Computed values

CaMg2As2 in P-3m1, temperature: 300, grain: 50 / r2SCAN+rVV10 / r2SCAN Boltzmann-transport lattice thermal conductivity κ_l along the best-conducting direction at room temperature 7.89 W/mK / isotopically pure average lattice thermal conductivity at room temperature (r2SCAN, BTE) 7.53 W/mK / fractional four-phonon contribution to the inverse lifetime of heat-carrying phonons at room temperature from Boltzmann transport theory at the r2SCAN level 6 % / mean free path above which phonons carry half of the heat at room temperature (Boltzmann transport, r²SCAN) 29.7 nm / lattice thermal conductivity relative to bulk for a grain size of 50 nm at room temperature (dispersion-corrected r2SCAN) 57 %
AlRhO3 in P6_3/mmc, temperature: 300, grain: 20 / r²SCAN / r2SCAN Boltzmann-transport lattice thermal conductivity κ_l along the best-conducting direction at room temperature 102.85 W/mK / lattice contribution to the thermal conductivity along the least conducting axis at room temperature, calculated by solving the BTE with the r²SCAN functional 50.10 W/mK / lattice thermal conductivity anisotropy ratio κ_max/κ_min at room temperature (BTE, r2SCAN) 2.05 / isotopically pure average lattice thermal conductivity at room temperature (r2SCAN, BTE) 85.36 W/mK / average frequency-normalised phonon linewidth at room temperature (Boltzmann transport, r2SCAN) 0.5 % / relative coherence contribution to the lattice thermal conductivity at room temperature (BTE, r2SCAN) 0.0 %
LiMgAlH6 in P321, temperature: 300 / r²SCAN / r2SCAN Boltzmann-transport lattice thermal conductivity κ_l along the best-conducting direction at room temperature 11.61 W/mK / isotopically pure average lattice thermal conductivity at room temperature (r2SCAN, BTE) 10.96 W/mK / fractional four-phonon contribution to the inverse lifetime of heat-carrying phonons at room temperature from Boltzmann transport theory at the r2SCAN level 5 % / mean free path above which phonons carry half of the heat at room temperature (Boltzmann transport, r²SCAN) 54.8 nm / phononic thermal conductivity κ_ph parallel to the crystallographic a axis at room temperature from the BTE at the r2SCAN level 10.07 W/mK / lattice thermal cond. κ_latt ∥ b (T = 300 K, r2SCAN, Boltzmann eq.) 10.07 W/mK
CoP2 in P2_1/c, temperature: 300 / r²SCAN / r2SCAN Boltzmann-transport lattice thermal conductivity κ_l along the best-conducting direction at room temperature 64.68 W/mK / smallest principal value of the lattice thermal conductivity tensor at room temperature calculated with the r²SCAN functional 45.35 W/mK / r2SCAN anisotropy ratio (max/min) of the lattice thermal conductivity κ_L at room temperature 1.4 / isotopically pure average lattice thermal conductivity at room temperature (r2SCAN, BTE) 57.19 W/mK / r2SCAN average phonon linewidth-to-frequency ratio at room temperature 0.2 % / fractional four-phonon contribution to the inverse lifetime of heat-carrying phonons at room temperature from Boltzmann transport theory at the r2SCAN level 4 %
SrCu2O4 in Ibam, temperature: 300 / r²SCAN / r2SCAN Boltzmann-transport lattice thermal conductivity κ_l along the best-conducting direction at room temperature 23.75 W/mK / isotopically pure average lattice thermal conductivity at room temperature (r2SCAN, BTE) 11.05 W/mK / fractional four-phonon contribution to the inverse lifetime of heat-carrying phonons at room temperature from Boltzmann transport theory at the r2SCAN level 8 % / mean free path above which phonons carry half of the heat at room temperature (Boltzmann transport, r²SCAN) 13.5 nm
PtSiS in Pbca / r²SCAN / r2SCAN Boltzmann-transport lattice thermal conductivity κ_l along the best-conducting direction at room temperature 30.50 W/mK / mean free path above which phonons carry half of the heat at room temperature (Boltzmann transport, r²SCAN) 183.2 nm / isotopically pure average lattice thermal conductivity at room temperature (r2SCAN, BTE) 25.93 W/mK
Ba2GeSe4 in P21/m, temperature: 300 / r2SCAN+rVV10 / r2SCAN Boltzmann-transport lattice thermal conductivity κ_l along the best-conducting direction at room temperature 0.74 W/mK / isotopically pure average lattice thermal conductivity at room temperature (r2SCAN, BTE) 0.67 W/mK / fractional four-phonon contribution to the inverse lifetime of heat-carrying phonons at room temperature from Boltzmann transport theory at the r2SCAN level 18 % / mean free path above which phonons carry half of the heat at room temperature (Boltzmann transport, r²SCAN) 11.7 nm
ZrPtSn in F-43m, temperature: 300 / r²SCAN / r2SCAN Boltzmann-transport lattice thermal conductivity κ_l along the best-conducting direction at room temperature 16.53 W/mK / lattice contribution to the thermal conductivity along the least conducting axis at room temperature, calculated by solving the BTE with the r²SCAN functional 16.53 W/mK / lattice thermal conductivity anisotropy ratio κ_max/κ_min at room temperature (BTE, r2SCAN) 1.00 / isotopically pure average lattice thermal conductivity at room temperature (r2SCAN, BTE) 17.41 W/mK / average frequency-normalised phonon linewidth at room temperature (Boltzmann transport, r2SCAN) 0.4 % / relative coherence contribution to the lattice thermal conductivity at room temperature (BTE, r2SCAN) 0.0 %